Computed values

With DFT (PBE), we obtain for Li3NbS4 [P-43m] a mean clamped-ion dielectric constant of 3.106, an orientationally averaged refractive index in the long-wavelength limit of 1.762 and an optical anisotropy Δn (n$_e$ − n$_o$) of 0.000.
With DFT (PBEsol), we obtain for cubic ordered BaTe$_{0.75}$S$_{0.25}$ [Pm$\bar{3}$m, cubic] a mean clamped-ion dielectric constant of 5.996, an orientationally averaged refractive index in the long-wavelength limit of 2.449 and an optical anisotropy Δn (n$_e$ − n$_o$) of 0.000.
Calculations on rhombohedral K$_2$BiSbO$_6$ [R3, rhombohedral] with DFT (PBE) yield a mean clamped-ion dielectric constant of 3.769 and an orientationally averaged refractive index in the long-wavelength limit of 1.941.
With DFT (PBE), we obtain for tetragonal CsK$_2$RbI$_2$Br$_2$ [I$\bar{4}$m2, tetragonal] a mean clamped-ion dielectric constant of 2.604, an orientationally averaged refractive index in the long-wavelength limit of 1.614 and an optical anisotropy Δn (n$_e$ − n$_o$) of -0.006.